Calculated properties

| Crystal | Space group | Case | Method | Result |
|---|---|---|---|---|
| RhIr intermetallic | R-3m | - | r2SCAN meta-GGA | average Bader charge of Rh 0.10 e; average Bader charge of Ir -0.10 e |
| La3AlTiSe7 | P63 | - | r2SCAN+rVV10 | lanthanum electric field gradient (V_zz) -9.80 ×10²¹ V/m²; lanthanum electric field gradient (EFG) asymmetry parameter 0.28; size of the La NMR quadrupolar coupling C_Q 48.8 MHz; La NQR frequency ν_NQR (highest line) 10.4 MHz; aluminum electric field gradient (V_zz) 0.21 ×10²¹ V/m²; aluminum electric field gradient (EFG) asymmetry parameter 0.27 |
| NH4TcO4 | I41/a | - | HSE06 hybrid DFT | calculated energy gap 4.8 eV |
| Pt3BaGeSi | Cmcm | - | r2SCAN meta-GGA | DOS(E_F) 0.38 per eV per atom |
| CuMgVO4 (copper magnesium vanadium oxide) | Cmcm | - | r2SCAN shifted to the HSE06 gap | index of refraction along a at a wavelength of 589 nm 2.12; refractive index along the b axis at 589 nm 2.33; n (E ∥ c, λ = 589 nm) 2.87 |
| ZrPdCuZn intermetallic | F-43m | - | r2SCAN meta-GGA | ε″ (interband, 3 eV) 11; ε″ (interband, 5 eV) 15 |
| Ca2Ga3Al5 | P-4m2 | - | r2SCAN meta-GGA | ε″ (interband, 3 eV) 25; ε″ (interband, 5 eV) 4.6 |
| TlRuF5 (thallium ruthenium fluoride) | C2/c | - | r2SCAN meta-GGA | m_e* along a 9.1 m₀; effective electron mass along c* 12 m₀ |
| IrBa6P2Br3 | C2/m | - | r2SCAN+rVV10 | phosphorus electric field gradient (V_zz) 1.59 ×10²¹ V/m²; phosphorus electric field gradient (EFG) asymmetry parameter 0.00 |
| LuCu3Al2 intermetallic | Cmmm | - | r2SCAN meta-GGA | unscreened free-electron (Drude) plasma energy 5.85 eV; energy of the lowest-lying plasmon 15.23 eV; quasi-static Q_LSPR (−ε_1/ε_2) at 633 nm 0.19; fraction of incident sunlight absorbed by an opaque specimen 38 %; visible light transmittance of a 10 nm film 33 %; bandwidth of hyperbolic dispersion 0.00 eV |
| Pb2Pa2S7 | Imm2 | - | r2SCAN meta-GGA | m_e* along a 5.5 m₀; electron mass parallel to the c-axis 14 m₀; electron effective mass along b 27 m₀ |
| TaRuRhCu | F-43m | 99Ru Mössbauer spectrum | r2SCAN meta-GGA | Ru isomer shift δ (vs. Ru metal) -0.25 mm/s; eQV_zz(Ru) 0.00 mm/s |
| C20H22N4O6 | P-1 | - | r2SCAN+rVV10 | 45 component of the elastic stiffness tensor in Voigt notation 2.3 GPa; 46 component of the elastic stiffness tensor in Voigt notation 1.7 GPa; 56 component of the elastic stiffness tensor in Voigt notation 0.6 GPa |
| RbCN5O3 | P21/c | - | r2SCAN meta-GGA | heat of formation -0.2 eV atom⁻¹ |
| ZnIn9Bi2 intermetallic | P4/mmm | - | r2SCAN meta-GGA | heat of formation 0.1 eV atom⁻¹ |
| Sc6RhSb2 (scandium rhodium antimonide) | P-62m | 121Sb Mössbauer parameters | r2SCAN meta-GGA | Sb IS vs. InSb 1.81 mm/s; eQV_zz(Sb) 0.45 mm/s; antimony electric field gradient (V_zz) -1.02 ×10²¹ V/m²; antimony electric field gradient (EFG) asymmetry parameter 0.00 |